Computed values

crystal & symmetry & method & compression modulus [GPa] \\
\hline
Ca6Bi2S9 & C2/c & DFT-r2SCAN & 56 \\
CuZn2AlTe4 & I-42m & DFT-r2SCAN & 53 \\
Y5TaWO12 & P-1 & DFT-r2SCAN & 165 \\
RaAc11Sb4Te8 & P4/mmm & r²SCAN+rVV10 & 53 \\
Cs2Sc6S9 & P-31m & r²SCAN+rVV10 & 43 \\
LaZr4(CN2)2N5 & R3m & DFT-r2SCAN & 159 \\
Co2Au4Al2Si & I4/mmm & DFT-r2SCAN & 169 \\
ThCu & Cmcm & DFT-r2SCAN & 77 \\
Ag3ScI6 & P31m & DFT-r2SCAN & 8 \\
CaAu2HfO4 & C2/c & DFT-r2SCAN & 123 \\
CaAu3Ga4 & P4/mmm & r²SCAN+rVV10 & 89 \\
CuMg3AlTe5 & P1 & r²SCAN+rVV10 & 45 \\